DFT results

Crystal	Space group	System	Method	Computed Eg [eV]
BeMg4Te5	I-4	-	DD-PBE0	3.5
trigonal Ge2Si5C	P3m1	at 3 gigapascals	DFT-HSE06	0.0